Computed values

compound	system	theory	remark	binding energy offset of the ruthenium 3d5/2 photoemission peak from the substrate's own peak [eV]
bare RuAl(110)	surface Ru atom (bonded to 6 Al and 4 Ru, and to S of the adsorbate; 0.1 Å above the adsorbate-free surface's top heavy atom) beside reacted BuSH (split into C4H9S (on Ru) and H (on Ru)), coverage 1.00 per nm²	PBEsol ΔSCF on r²SCAN+rVV10 geometries	its lab check passed, but had no case like this; other products may be lower	0.29